Calculated properties

Q: What does HSE06 on r2SCAN geometries give for a Zn atom (bonded to 4 O; 2.37 Å from the defect) at an O vacancy holding two H (charge +2; as one H on metal and a hydroxyl; the missing O was bonded to 1 In, 1 Ga and 1 Zn; nearest metals Ga at 1.8 Å, In at 2.4 Å, Zn at 2.5 Å, Zn at 3.0 Å and Ga at 3.6 Å) in non-crystalline InGaZnO4 (remark: such values missed their lab check; a learned potential made the glass; the sign means little, as η is near 1)?
A: The ⁶⁷Zn quadrupolar coupling constant C_Q is -43.6 MHz.